According to PBEsol on HSE06 geometries, Mg on the Ga site neighboring a P vacancy in gallium phosphide (charge +1, spin 1/2, about C3v symmetry, nucleus: P with 4 Ga at 2.32 to 2.39 Å, 2.32 Å from the atom with the most spin, mean of 3 alike) (remark: this charge is never the stable one; the isotropic part lacks core polarization; in a test radical the isotropic part was over 25% off the all-electron value) has an A$_{iso}$(³¹P) of 1.37 MHz and a dipolar ³¹P hyperfine coupling T (A∥ = A$_{iso}$ + 2T) of 6.19 MHz.